Calculated properties

PBEsol gives Cd_Ga in GaMn₄Hf (F4̄3m, #216) (site fraction 1/4) a density of states within about 0.4 eV of the Fermi level of 1.277 states/eV per atom, a spin polarisation near the Fermi level of 10.58 %, a net spin moment of the cell of 3.096 μB and a largest spin moment on one atom of 0.468 μB.
r²SCAN+SOC gives the (110) surface of BaSr2Ca3 (P4/mmm) (13.0 Å film) (remark: doubtful: the cells may differ in a second way, such as a distortion that only some of them made, so their differences needn't come from the stated change) a surface energy of 0.39 J/m2.
HSE06 gives KLi2NiO2 (I4/mmm) a volume of 13.0 Å³/atom.
LDA gives a (110)-oriented film of Sn₄Zn₂Sr₃ (film thickness ~9 Å, plane indexed on the ordered lattice, Si replacing the outermost Sn atoms) a density of states within about 0.2 eV of the Fermi level of 0.406 states/eV per atom.
r²SCAN predicts that V_Mg[0] in GaMg₃Ca₂ (R3̄m, #166) (24-site supercell) has a density of states within about 0.4 eV of the Fermi level of 0.589 states/eV per atom.
PBEsol+DMFT predicts that the Al₃Rh₂(0001) surface (P3̄m1, #164) (10.2 Å thin film) has a largest lasting moment of a d shell in the paramagnet of 0.047 μB, a largest instantaneous moment of a d shell of 1.088 μB and a mass enhancement of the quasiparticles of 1.037.
r²SCAN-L gives Hf_Zr in PtIr₃Zr₂Si₄ (C222, #21) (site fraction 1/6) (remark: doubtful: it includes the strain energy of another functional's geometry) a substitution energy of 0.45 eV.
PET-OMat-S (machine-learned potential) predicts that PdCu2Si (Fmmm) has a volume of 12.9 Å³/atom.
r²SCAN predicts that Ga₄In₂P₅Sb (Cm, #8) has a lattice constant a of 13.35 Å, a lattice constant b of 4.032 Å and a lattice constant c of 11.47 Å.
r²SCAN gives the Al₂In₃PSb₄(010) surface (Cm, #8) (4.4 Å thin film) an ionization energy of 5.26 eV.
CHGNet 0.3.0 (machine-learned potential) gives the GaCr₂V₂Se₈(110) surface (Imm2, #44) (15.1 Å thin film) a surface energy of 0.14 J/m2.
HSEsol predicts that S_Se in Ga₂Y₂Se (R3̄m, #166) (site fraction 1/7) has a density of states within about 0.4 eV of the Fermi level of 0.187 states/eV per atom.
HSE06 predicts that Pb_Ag in Ag₂Au₂Sr (I4/mmm, #139) (site fraction 1/10) has a density of states within about 0.4 eV of the Fermi level of 0.321 states/eV per atom.
N12-SX gives the RaTe(110) surface (Fm3̄m, #225) (12.6 Å thin film) a calculated smallest direct gap of 2.091 eV.
r²SCAN gives Al₃RhMg₂ (R3̄m, #166) a density of states within about 0.4 eV of the Fermi level of 0.321 states/eV per atom.
PBEsol predicts that Fe₅Cr₄ (I4/mmm, #139) has a density of states within about 0.4 eV of the Fermi level of 1.013 states/eV per atom, a spin polarisation near the Fermi level of 11.42 % and a largest spin moment on one atom of 2.059 μB.
rev-vdW-DF2 predicts that TaPt (Pmma) (remark: doubtful: it includes the strain energy of another functional's geometry) has a formation energy of -0.68 eV/atom.
LDA predicts that the Cr₃CN(110) surface (Cmcm, #63) (10.5 Å thin film) has a density of states within about 0.2 eV of the Fermi level of 0.941 states/eV per atom.
r²SCAN predicts that Cl_P (4-fold site) in Pd₄Sr₂P₃ (I4̄m2, #119) (site fraction 1/15) has a lattice constant a of 4.230 Å, a lattice constant c of 19.35 Å, a mean distance from the doped site to its 4 nearest neighbours of 2.563 Å and a change in volume per atom of 1.018 %.
HSE06 predicts that the BaS₃(100) surface (Aea2, #41) (10.3 Å thin film) has an electron affinity of 2.70 eV.
HSE06 predicts that LaBiO4 (C2/c) has a formation energy of -2.03 eV/atom.
HSE06 gives Au_Zr in ZrSiO₄ (I4₁/amd, #141) (site fraction 1/6) (remark: doubtful: the run may have ended in a false, metastable or unconverged electronic or spin state) a calculated gap between filled and empty levels of 0.000 eV, a net spin moment of the cell of 0.500 μB and a largest spin moment on one atom of 0.268 μB.
PBEsol predicts that the double perovskite NbHoBa₂O₆(110) surface (11.9 Å thin film) has a surface energy of 1.24 J/m2.
HSE06 gives Se substituting for As (site 3 of 6) in GaBAs2 (P3m1) (1 in 24) (remark: doubtful) a net spin moment of the cell of 0.000 μB and a largest spin moment on one atom of 0.000 μB.